Computed values

Formula & Space group & Method & Result \\
\hline
Fe2Ni5Ga & Fmmm, orthorhombic & r2SCAN & root-mean-square Fermi velocity 4.59 10⁵ m/s; plasma frequency along a 5.43 eV; plasma frequency along b 5.74 eV; plasma frequency along c 4.87 eV \\
Cu15Al4Sn & P4/m, tetragonal & r2SCAN & root-mean-square Fermi velocity 9.61 10⁵ m/s; plasma frequency along a 7.16 eV; plasma frequency along b 7.16 eV; plasma frequency along c 7.38 eV \\
D023 HfAl3 & I4/mmm & r2SCAN & root-mean-square Fermi velocity 7.30 10⁵ m/s; plasma frequency along a 5.08 eV; plasma frequency along b 5.08 eV; plasma frequency along c 3.67 eV \\
Cr3Ni12Zn & P4/mmm & r2SCAN & root-mean-square Fermi velocity 2.22 10⁵ m/s; plasma frequency along a 3.74 eV; plasma frequency along b 3.74 eV; plasma frequency along c 2.60 eV \\
ZrFeAl & Amm2, orthorhombic & r2SCAN & root-mean-square Fermi velocity 2.34 10⁵ m/s; plasma frequency along a 2.25 eV; plasma frequency along b 2.48 eV; plasma frequency along c 2.41 eV \\
LaNi2Si & R-3m, rhombohedral & r2SCAN & root-mean-square Fermi velocity 5.47 10⁵ m/s; plasma frequency along a 5.61 eV; plasma frequency along b 5.61 eV; plasma frequency along c 3.19 eV \\
Li2MgAl5 & I4/mmm & r2SCAN & root-mean-square Fermi velocity 10.86 10⁵ m/s; plasma frequency along a 7.99 eV; plasma frequency along b 7.99 eV; plasma frequency along c 7.36 eV \\
ThCu2Al5 & Immm, orthorhombic & r2SCAN & root-mean-square Fermi velocity 6.12 10⁵ m/s; plasma frequency along a 4.45 eV; plasma frequency along b 4.09 eV; plasma frequency along c 4.40 eV \\
Hf2MnAl3 & R-3m, rhombohedral & r2SCAN & root-mean-square Fermi velocity 2.15 10⁵ m/s \\
TaRh4Al5 & P4/mmm, tetragonal & r2SCAN & root-mean-square Fermi velocity 5.42 10⁵ m/s; plasma frequency along a 3.97 eV; plasma frequency along b 3.97 eV; plasma frequency along c 3.48 eV \\
CeFeCo & Imma, orthorhombic & r2SCAN & root-mean-square Fermi velocity 2.29 10⁵ m/s; plasma frequency along a 3.01 eV; plasma frequency along b 2.98 eV; plasma frequency along c 2.80 eV \\
NiCu2Zn & P4/mmm, tetragonal & r2SCAN & root-mean-square Fermi velocity 8.11 10⁵ m/s; plasma frequency along a 6.61 eV; plasma frequency along b 6.61 eV; plasma frequency along c 4.53 eV \\
BaFe2Al9 & P6/mmm & r2SCAN & root-mean-square Fermi velocity 2.90 10⁵ m/s; plasma frequency along a 2.46 eV; plasma frequency along b 2.46 eV; plasma frequency along c 2.44 eV \\
Ni3IrGe4 & Pm & r2SCAN & root-mean-square Fermi velocity 5.07 10⁵ m/s; plasma frequency along a 3.86 eV; plasma frequency along b 4.13 eV; plasma frequency along c 2.73 eV \\
LaCu4 & I-4m2 & r2SCAN & root-mean-square Fermi velocity 2.29 10⁵ m/s; plasma frequency along a 1.82 eV; plasma frequency along b 1.82 eV; plasma frequency along c 1.88 eV \\
Fe5CoAl6 & P2/m & r2SCAN & root-mean-square Fermi velocity 2.22 10⁵ m/s; plasma frequency along a 2.52 eV; plasma frequency along b 1.93 eV; plasma frequency along c 2.43 eV \\